Simulation summary

insertion TaF5(g) + SiHCl(g) → Ta(SiHClF)F4(g) by collision theory for hard spheres 5 Å across (remark: not checked against measurements; no saddle was found, and the real rate may be far lower; may be far slower at low pressure) -> log10 of an upper bound on the rate constant in cm³ molecule⁻¹ s⁻¹ (100 °C, high-pressure limit) -9.5, log10 of an upper bound on the rate constant in cm³ molecule⁻¹ s⁻¹ (200 °C, high-pressure limit) -9.5, log10 of an upper bound on the rate constant in cm³ molecule⁻¹ s⁻¹ (300 °C, high-pressure limit) -9.4, log10 of an upper bound on the rate constant in cm³ molecule⁻¹ s⁻¹ (400 °C, high-pressure limit) -9.4
pristine W(110) slab, band of the antisymmetric deformation of CH3 bonded to N (the lower in wavenumber of 2 such; 2 modes per cell) at the reacting site after the step SiMe3(NMe2) → SiMe3* + NMe2*, 1.1 nm² supercell by r²SCAN+rVV10 (remark: not checked against measurements; the product may have lower forms) -> infrared intensity (per cell, field normal to the surface) 0.0 km/mol
an O vacancy near the interface of Al2O3 on Al0.25Ga0.75N(0001), 0.8 Å into the amorphous Al2O3 from interface 1, the Ga face, (0001), of Al0.25Ga0.75N against Al2O3, at a site bonded to 2 Al + 1 Ga, Fermi level at the VBM of Al0.25Ga0.75N, against O2 molecules by DFT-r2SCAN (remark: one site in one model; a lower structure may be missing; not checked against measurements) -> formation energy (charge +2) 2.31 eV
amorphous In-Zn-O with In:Zn = 1:5, Zn atom (bonded to 4 O; 3.76 Å from the defect) at an O vacancy holding one H (charge +1; as H on metal; the missing O was bonded to 2 In and 2 Zn; nearest metals Zn at 1.9 Å, In at 2.2 Å, In at 2.4 Å, Zn at 2.7 Å and Zn at 3.6 Å) by LAK on r²SCAN geometries (remark: such values missed their lab check; a learned potential made the glass) -> quadrupole coupling C_Q of ⁶⁷Zn 14.3 MHz
H3PO4-assisted hydrolysis of the Si-O bond in the SiH(CH3)2-OSiH3 cluster model of a silylated oxide or low-k film, in aqueous solution, 3 additional explicit H₂O, etchant at 1 mol L⁻¹, associative reaction path by ωB97M-V/SMD//B3LYP-D4 (remark: this method missed its lab check; the change with temperature is unreliable) -> Gibbs energy barrier at 80 °C (largest rise from the reactants or any minimum reached first) 105.1 kJ/mol, log10 of the Eyring rate per bond in s⁻¹ (80 °C, 1 mol/L of etchant) -2.7, Gibbs energy barrier at 160 °C (largest rise from the reactants or any minimum reached first) 120.8 kJ/mol, log10 of the Eyring rate per bond in s⁻¹ (160 °C, 1 mol/L of etchant) -1.6
an O vacancy near the interface of amorphous ZrO2 on amorphous SiO2, 3.0 Å into the amorphous ZrO2 from interface 2, at a site bonded to 4 Zr by HISS (remark: one site in one model; the glass itself may hold the carrier; a lower structure may be missing; the same calculation in HSE06 missed its lab check) -> transition level above valence band of amorphous ZrO2 (+2/0) 5.49 eV
monoclinic ZrO2 (P21/c), F on O's site next to Y on Zr's site, charge +1, spin 1/2, on the O site with 3 Zr at a mean 2.09 Å, about C1 symmetry, nucleus: Zr with 7 O at 2.07 to 2.19 Å, 2.16 Å from the atom with the most spin by DD-PBE0 on HSE06 geometries (remark: the isotropic part is numerically unsure by about 3 MHz; the isotropic part lacks core polarization) -> isotropic ⁹¹Zr hyperfine coupling a 10.2 MHz
pristine ruthenium (0001) substrate, Si atom (in C3H9Si; bonded to 3 C, and to 3 Ru of the surface) of the adsorbed product of the step SiMe3(NMe2) → SiMe3* + NMe2*, surface concentration Γ = 0.99 nm⁻² by r²SCAN on r²SCAN+rVV10 geometries (remark: the product may have lower forms) -> Bader charge of Si (ground state) 2.09 e, Bader charge of Si (with the core hole, counting its charge) 1.15 e, adsorbate's gain of Bader electrons with the core hole (which overstates the charge transfer) 1.05